Q: What does HSE06 hybrid DFT give for wurtzite AlN co-doped with Li (12.5% of cation sites) and Si (25% of cation sites) (zero pressure, one Al30Si12Li6N48 SQS) (remark: not checked against measurements)?
A: The lattice parameter a is 3.073 Å and the c lattice parameter is 4.920 Å.

Task: estimate the HSE06 on r²SCAN+rVV10 geometries result for an NbOI2-type monolayer of NbOBr2 (at +4% biaxial strain, in a form with no polar shift, on the polar form's lattice) (remark: not checked against measurements).
Answer: energy change on going from the polar form to this one 468.63 meV per 8-atom cell

Q: What does TASK give for a single oxygen vacancy with 2 extra H near the amorphous SiO2/amorphous InGaZnO4 heterointerface (model 2) (within non-crystalline SiO2, 1.7 Å from interface no. 1) (remark: one site in one model; a metastable level in HSE06; the passivant doesn't stay bonded at the defect; includes a wider rearrangement of the stack; its depth differs with its charge; the same calculation in HSE06 missed its lab check)?
A: The +2/0 trap level above the valence band edge of amorphous InGaZnO4 is 1.11 eV.

Q: What does binary-encounter-Bethe (BEB) theory on Hartree-Fock orbitals with an ωB97M-V threshold give for gaseous GaH2(OH) (name: dihydrido(hydroxo)gallium) (remark: not checked against measurements)?
A: The maximum of the total ionization cross section σ_ion(E) for electron collisions is 5.41 Å² and the electron energy at the ionization cross section maximum is 84 eV.

Q: What does optB86b-vdW on r²SCAN geometries give for vacancy-mediated Si diffusion in titanium carbide (TiC) (Fm-3m) (Ti-substitutional, in a pair with V_Ti, rich limits at Δμi = 0 or zero vacancy formation energy, whichever is reached first, without other compounds) (remark: the same calculation in r2SCAN missed its lab check; an upper bound; a lower path may be missing; diffusion in real samples may be far faster)?
A: The Ea for diffusion, equilibrium cv, Ti-rich is 9.03 eV and the Ea for diffusion, equilibrium cv, C-rich is 8.17 eV.

Q: What does rev-vdW-DF2 give for a 5-layer stack of WS2 in AbA CaC BcB AbA BaB stacking (bottom-up stacking notation, uppercase anions) (remark: not checked against measurements)?
A: The absolute VBM position (referenced to the vacuum above) is -5.271 eV and the conduction band edge with respect to the vacuum level above the slab is -4.243 eV.

Q: What does r²SCAN-D4/SMD//B3LYP-D4 give for Nb–N bond cleavage in NbO(OH)2-NHNbO(OH)2 (a cluster model of an oxidized niobium nitride surface) by H3PO4 in aqueous solution (pathway with the entering group first bound to the metal, at 1 M etchant with 3 more explicit waters) (remark: this method missed its lab check; includes the metal's uptake of water; the metal may hold too few waters; forms with a further bridge, which can be much lower, were left out)?
A: The G_rel of the reactant complex (RC) at 25 °C, with the infinitely separated reactants set to zero is -43.0 kJ mol⁻¹, the ΔG‡(TS1) vs. separated reactants (Nb–O formation, 25 °C) is -26.1 kJ mol⁻¹, the ΔG for forming the first intermediate, with the bond unbroken and a new non-water ligand on the metal, from the separate reactants at 25 °C is -40.9 kJ mol⁻¹, the G(TS2) − G(separated reactants) for H transfer at 25 °C is -43.6 kJ mol⁻¹, the Gibbs energy of the 2nd intermediate with respect to the infinitely separated reactants at 25 °C (bond retained, new group other than water coordinated to the metal) is -90.7 kJ mol⁻¹ and the G(TS3, Nb-O forming) − G(separated reactants) at 25 °C is -68.1 kJ mol⁻¹.

Q: What does optB86b-vdW give for a heterobilayer with GaSe-structured AlS on top of polar α-In2Se3 (2×2 on √3×√3 cells, rotated by 30°, the polar layer strained to fit, the polar layer's dipole towards GaSe-type AlS, which lies on its fourfold side) (remark: not checked against measurements)?
A: The absolute VBM position (referenced to the vacuum above) is -5.320 eV and the conduction band edge with respect to the vacuum level above the slab is -4.539 eV.